Calculated properties

HSE06 hybrid DFT predicts that Mg₃ZnSe₂S₂ (Cmm2) (superlattice with 1/1 periodicity) has an avg. distance from Se to its 4 NNs of 2.529 Å.
r2SCAN+rVV10 gives MnNiSeS (Pmm2) (3 + 3 superlattice) an avg. distance from Se to its 4 NNs of 2.309 Å.